Computed values

When S substituting for Cl (12-fold site) in Ba2SrCl6 (space group P-62m) (8.33% S) is calculated with hybrid DFT (HSE06), the a is 8.087 angstrom, the length of lattice vector c is 4.511 angstrom, the average bond length at the dopant site (12 nearest neighbors) is 3.413 angstrom and the change in average atomic volume is 0.700 %.
We ran hybrid DFT (HSE06) on Br<sub>2</sub>Pb<sub>3</sub>S<sub>2</sub> (space group C2/m) and found that its smallest interatomic separation is 2.737 angstrom.